DFT results

- BaPt2P (space group Fddd): DFT-PBEsol near-Fermi-level density of states (DOS, window half-width ≈ 0.4 eV) 0.375 states/eV per atom
- WYN3 (010) (space group #26), 17.7 Å thin film: DFT-HSE06 theoretical energy gap 2.30 eV
- Sc5Si2Bi (space group #69), point defect Sb_Si, site fraction 1/8: rev-vdW-DF2 near-Fermi-level density of states (DOS, window half-width ≈ 0.4 eV) 1.155 states/eV per atom
- W2AlGe3 (space group Amm2): RPA@r²SCAN formation energy -0.02 eV per atom